Computed values

amorphous InGaZnO4 (cooled at 3 K/ps), In atom (bonded to 6 O at 2.05 to 2.30 Å), defect-free, quenched sample 4 by r²SCAN (remark: such values missed their lab check, which had only other elements; a learned potential made the glass) → ¹¹⁵In quadrupolar coupling constant C_Q -110 MHz, ηQ 0.88